Nb5WC2N4 (space group P3m1), neutral Nb vacancy (site 4 of 5), 48-atom cell, from the pure elements; rev-vdW-DF2 (remark: doubtful: it includes the strain energy of another functional's geometry); formation energy: 4.18 eV
Na3Ca2BiO6 (space group Fddd), neutral Ca self-interstitial, relative to the pure elements, supercell of 24 atoms; r2SCAN (remark: doubtful); formation energy: -2.15 eV
YbMgSn (space group P31m), neutral Yb-on-Mg antisite defect, relative to the pure elements, supercell of 27 atoms; PBEsol; formation energy: 0.22 eV
Sc3RuPd2 (space group P4/mmm), neutral vacant Ru site, relative to the pure elements, supercell of 24 atoms; PET-MAD-S 1.6 (machine-learned potential); formation energy: 2.03 eV
Ti3Te (space group Pm-3n), neutral vacant Te site, 32-atom supercell, Ti-rich conditions; PBEsol; formation energy: 3.07 eV
Ba2CdH6 (space group I4/mmm), neutral vacant Ba site, relative to the pure elements, supercell of 45 atoms; PBEsol; formation energy: 5.41 eV
Ni3Ga7 (space group Im-3m), neutral vacant Ni site, 40-atom supercell, Ga-rich conditions; PBEsol; formation energy: 0.33 eV
SnTaNbO6 (space group Cm), neutral vacant O site (site 5 of 6), relative to the pure elements, supercell of 27 atoms; r2SCAN; formation energy: 5.86 eV
LaY2InO (space group P4/mmm), neutral vacant O site, relative to the pure elements, supercell of 30 atoms; HSE06 (remark: doubtful: it includes the strain energy of another functional's geometry); formation energy: 6.25 eV
Pb2SnS2Se (space group Pm), neutral O interstitial, 24-atom cell, from the pure elements; HSE06 (remark: doubtful: it includes the strain energy of another functional's geometry); formation energy: -0.76 eV
Ga4PAs3 (space group Pm), neutral As self-interstitial, relative to the pure elements, supercell of 32 atoms; r2SCAN (remark: doubtful: it includes the strain energy of another functional's geometry); formation energy: 4.65 eV
Ta3W2N5 (space group Amm2), neutral vacant N site (site 3 of 5), relative to the pure elements, supercell of 50 atoms; r2SCAN; formation energy: 2.76 eV
ScHf2Pt9 (space group P4/mmm), neutral O interstitial, 24-atom cell, from the pure elements; SOGGA (remark: doubtful: it includes the strain energy of another functional's geometry); formation energy: 0.88 eV
CoCuAl4 (space group P3m1), neutral vacant Al site (next to 12 Al), relative to the pure elements, supercell of 24 atoms; HSE06 (remark: doubtful: it includes the strain energy of another functional's geometry); formation energy: 0.52 eV
TiNbWAl9 (space group Cm), neutral vacant Al site (next to 8 Al, 3 Nb and 1 Ti), relative to the pure elements, supercell of 36 atoms; PET-OMat-S (machine-learned potential); formation energy: 2.03 eV
CaZnO2 (space group Pnma), neutral vacant O site (6-fold site), relative to the pure elements, supercell of 32 atoms; HSE06 (remark: doubtful: it includes the strain energy of another functional's geometry); formation energy: 4.91 eV
PtNi3Al4 (space group I4/mmm), neutral Al-on-Pt antisite defect, relative to the pure elements, supercell of 32 atoms; PET-MAD-S 1.6 (machine-learned potential); formation energy: 2.68 eV
Ca3Au2Ga7 (space group C2/m), neutral Ca interstitial, 36-atom cell, from the pure elements; HSE06 (remark: doubtful: it includes the strain energy of another functional's geometry); formation energy: 2.08 eV
PdAgF4 (space group P2_1/c), neutral Pd-on-Ag antisite defect, relative to the pure elements, supercell of 24 atoms; PET-OMat-S (machine-learned potential); formation energy: 0.73 eV
Nb2W3Mo2 (space group R-3m), neutral W-on-Mo antisite defect, relative to the pure elements, supercell of 28 atoms; PBEsol; formation energy: 0.09 eV
Ca3Ru4Ge4 (space group I-43m), neutral Ge-on-Ca antisite defect, relative to the pure elements, supercell of 44 atoms; LDA (remark: doubtful: it includes the strain energy of another functional's geometry); formation energy: 2.44 eV
Cd8S5SeTe2 (space group Pmm2), neutral vacant Te site, relative to the pure elements, supercell of 32 atoms; r2SCAN; formation energy: 2.74 eV
MnAsS4, neutral vacant Mn site in a sheet, relative to the pure elements, supercell of 36 atoms; r2SCAN; formation energy: 5.39 eV
Ca2HfZrSb4 (space group P2/m), neutral Hf-on-Ca antisite (site 1 of 2), 32-atom cell, from the pure elements; PBEsol; formation energy: 1.41 eV